Computed values

r2SCAN + spin-orbit coupling run on Bi3O4Cl (C2/c, monoclinic), electrons finished: Seebeck coefficient at 300 K (doping 1e+21 per cm³) = -33 μV/K
r2SCAN + spin-orbit coupling run on Sr2CaMoO6 (P21/c), holes (remark: The holes are so heavy that they may hop rather than move in bands, which the calculation assumes) finished: highest power factor over relaxation time (300 K) = 11 ×10¹⁰ W/(m K² s), highest power factor over relaxation time (600 K) = 12 ×10¹⁰ W/(m K² s), highest power factor over relaxation time (900 K) = 14 ×10¹⁰ W/(m K² s)
DFT (r2SCAN) run on Ta2Au (I4/mmm) finished: field gradient Vzz (Au) = -28.1 ×10²¹ V/m², field gradient's asymmetry (Au) = 0.00
r2SCAN+rVV10 shifted to the HSE06 gap run on Cs2BaSn2Se4 (C2/m, monoclinic) finished: direct absorption at 589 nm = 12 per μm
DFT (r2SCAN) run on Ac2IrHg (R-3m, rhombohedral) finished: field gradient Vzz (Ac) = 1.67 ×10²¹ V/m², field gradient Vzz (Ir) = -8.32 ×10²¹ V/m², field gradient's asymmetry (Ir) = 0.00, quadrupole coupling size (Ir) = 164 MHz, highest NQR line (Ir) = 82.1 MHz
DFT (r2SCAN) run on Sr2PtAu (P21/m, monoclinic), 197Au Mössbauer spectrum finished: quadrupole splitting (Au) = 2.05 mm/s, field gradient Vzz (Au) = 18.3 ×10²¹ V/m², field gradient's asymmetry (Au) = 0.58
r2SCAN with HSE06 band edges run on KNaSmTaO5 (P4/nmm, tetragonal), W substitutional on Ta, at the chemical potential limit most favorable to the defect finished: formation energy with Fermi level at valence band top (charge +1) = -3.15 eV, formation energy with Fermi level at valence band top (charge 0) = 0.79 eV, formation energy with Fermi level at valence band top (charge -1) = 5.75 eV, formation energy with Fermi level at valence band top (charge -2) = 10.96 eV
r2SCAN + spin-orbit coupling run on ScFe4Ge2 (P42/mnm, tetragonal) finished: orbital moments (spins along c, Fe) = 0.058 μB, orbital moments (spins along a, Fe) = 0.058 μB